First-principles data

Ba2Al3GaO8 (P1) | HSE06 | bulk modulus 86 GPa
TaW3Si8 (Pmmm) | PBEsol | bulk modulus 222 GPa
RhTi2 (I4/mmm, tetragonal) | r2SCAN | bulk modulus 174 GPa
ZnMg2BN3 (P63/mmc, hexagonal) | GAM | bulk modulus 103 GPa
AcCsSeTe (R3m, rhombohedral) | PBEsol | bulk modulus 28 GPa
scheelite-type zirconium orthogermanate | PBEsol | bulk modulus 224 GPa [experimental value: bulk modulus 238 GPa]
PdKCsGe2 (P-6m2, hexagonal) | rev-vdW-DF2 | bulk modulus 17 GPa
Hg2Ge2P3Sb (C2, monoclinic) | PET-MAD-S 1.6 (machine-learned potential) | bulk modulus 63 GPa
Nb2CSi (Pmn21) | PBEsol | bulk modulus 187 GPa
In2Y4O (I4/mmm, tetragonal) | PBEsol | bulk modulus 72 GPa
GeBi2Se4 (R3m) | LDA | bulk modulus 40 GPa
Pb2Sn2S2TeSe (Pm, monoclinic) | rVV10 | bulk modulus 28 GPa
Ag2Au2CaBa (P-3m1, trigonal) | HSE06 | bulk modulus 46 GPa
LaSeO (I4/mmm, tetragonal) | PET-OMAD-S+D3(BJ) (machine-learned potential) | bulk modulus 56 GPa
LiNi4Sb (F-43m) | PBEsol | bulk modulus 147 GPa
Al4CdCa (F-43m, cubic) | PET-OMAD-S (machine-learned potential) | bulk modulus 58 GPa
GaSc3N4 (Pmmm, orthorhombic) | PBEsol | bulk modulus 213 GPa
Al2MgSe3S (Cm, monoclinic) | PBEsol | bulk modulus 43 GPa
NiSr (P63/mmc, hexagonal) | HSE06 | bulk modulus 41 GPa
KCsH2Cl4 (I422, tetragonal) | PBEsol | bulk modulus 15 GPa
ZnRb2Cl2Br2 (I4/mmm, tetragonal) | LDA | bulk modulus 27 GPa
Ba2Zn2GeSn (P-6m2, hexagonal) | PBEsol | bulk modulus 43 GPa
Al3BP3Sb (Amm2, orthorhombic) | HSE06 | bulk modulus 91 GPa
Al3In4As2Sb5 (R3m, rhombohedral) | MACE-MPA-0 (machine-learned potential) | bulk modulus 46 GPa
CaLaSi2 (Amm2) | PBEsol | bulk modulus 66 GPa
AlKSbH (R3m, rhombohedral) | vdW-DF3-opt1 | bulk modulus 29 GPa
Al2VNb5 (I4/mmm, tetragonal) | HSE06 | bulk modulus 166 GPa
ZnBa2O2ClBr (I4mm, tetragonal) | SevenNet-l3i5+D3(BJ) (machine-learned potential) | bulk modulus 49 GPa
Cd5Sr (P6/mmm, hexagonal) | HSE06 | bulk modulus 36 GPa
Ba2SeS2 (C2/m, monoclinic) | r2SCAN | bulk modulus 42 GPa
HfNbAsP (P-6m2) | PBEsol | bulk modulus 159 GPa
Hg3CdMgO5 (P1, triclinic) | PBEsol | bulk modulus 81 GPa